Simulation summary

Crystal; System; Functional; Remark; Ionic polarisation using formal charges [μC/cm²]
anatase TiO2 with 1 Y for Ti and 1 V for Ti in 16 formula units; lowest arrangement found, stress-free, space group P1, the ideal anatase cell's axes a ≤ b; LDA; "not checked against measurements; the cell is polar, so this may be a frozen ferroelectric's response; includes local shifts around the defects"; 6.5
perovskite-type CaTiO3 with 2 Na on the Ca sublattice and 1 vacancy on the O sublattice per 8 formula units; lowest-energy configuration found, zero stress, space group P1, pseudocubic axes with a ≤ b ≤ c; GGA-PBEsol; "not checked against measurements; the perovskite cell's tilts and polarity may come from its cation order; the cell is polar, so this may be a frozen ferroelectric's response; includes local shifts around the defects"; 15.3